With r²SCAN+rVV10, we obtain for a Cl atom (in a molecule with no bond to the surface; bonded to Cl) of intact adsorbed Cl2 on β-Si3N4(0001) with 6.0 NH2 and 6.0 NH per nm² (coverage 0.67 per nm²) a bond length Cl-Cl of 2.20 Å and a height above the adsorbate-free surface's top heavy atom of 2.4 Å.

Calculations on the Ag_{Sb} defect in orthorhombic S3Sb2 (substitutional on Wyckoff letter c (multiplicity 4), sulfur coordination number 6, mean neighbour distance 2.84 Å) with r²SCAN+rVV10 yield a distance from the Ag atom to its nearest neighbour, S (charge +2) of 2.41 Å, a displacement of the Ag atom from the lattice site (charge +2) of 0.89 Å, a distance from the Ag atom to its nearest neighbour, S (charge 0) of 2.60 Å, a displacement of the Ag atom from the lattice site (charge 0) of 0.94 Å, a distance from the Ag atom to its nearest neighbour, S (charge -1) of 2.48 Å and a displacement of the Ag atom from the lattice site (charge -1) of 0.76 Å.

With rev-vdW-DF2, we obtain for the band of the O-H stretch of OH bonded to Si (one mode per cell) at the reacting site before the step In-O-H* + HfCl4 → In-O-HfCl3* + HCl (earlier: InMe3 binds at O-H and loses Me as CH4, then H2O replaces the grafted group's Me with OH, releasing CH4 (twice)) on SiO2(101) (α-cristobalite, 4.9 single silanols/nm²) (A_cell = 1.6 nm²) a mean length of the stretching bonds of 0.973 Å.

With r²SCAN on r²SCAN+rVV10 geometries, we obtain for the reaction Ti-O + NH3 → Ti-NH2 + H-O of one molecule with one Ti-O bond in vitreous SrTiO3 (mean value for 3 representative bonds) (remark: barely checked against measurements; a learned potential made the glass; probably about 0.2 eV too low, to judge by coupled cluster on molecules; the search is unsure in glasses with a metal; at some sites the attacked bond doesn't fully break) a transition-state energy (relative to the free gas and the empty glass) of 2.16 eV.